Simulation summary

| Compound | Symmetry | Case | Method | Remark | Electron affinity [eV] |
|---|---|---|---|---|---|
| barium chromate(001) | Cmcm, No. 63 | 11.9 Å film | hybrid DFT (HSE06) | - | 3.9 |
| RbCsSb2S4(100) | C2, No. 5 | 15.8 Å film | vdW-DF-C09 | - | 2.2 |
| tetragonal yttrium niobate(001) | I4_1/a, No. 88 | 5.4 Å film | DFT-PBEsol | - | 3.0 |
| MoBaSbO6(11-20) | P312, No. 149 | 10.8 Å film | DFT-PBEsol | - | 4.5 |
| HfSSe | - | neutral Hf vacancy (next to 2 S and 4 Se) in a sheet, 36-atom cell | hybrid DFT (HSE06) | - | 4.9 |
| monoclinic magnesium tungsten oxide(001) | - | 4.9 Å film | LAK | - | 3.1 |
| VInCsCl6(11-20) | P312, No. 149 | 6.5 Å film | DFT (LDA) | not the ground state | 4.3 |
| SrTiSb2 | R-3m | (11-20) surface, 8.2 Å film | hybrid DFT (HSE06) | doubtful: this k-mesh is coarse for a metal | 3.4 |